DFT results

- cubic CrGa$_{4}$ [#229]: r2SCAN NN Cr–Ga separation 2.42 Å